compound & space group & case & functional & remark & highest spin moment of any atom [Bohr magnetons] \\
\hline
PdFeCl$_{4}$ & I-4, No. 82 & Cr$_{Fe}$ defect, sublattice concentration 1/4 & r2SCAN & - & 3.712 \\
IrCo & P-6m2, No. 187 & (11-20) face, 4.0 Å thick film & r2SCAN & doubtful: the run may have ended in a false, metastable or unconverged electronic or spin state & 2.257 \\
K4RhO5 & I4 & - & AM05 & - & 1.311 \\
Ca$_{2}$FeReO$_{6}$ & P2$_{1}$/c, No. 14 & (010) face, 5.5 Å thick film & vdW-DF2 & - & 3.042 \\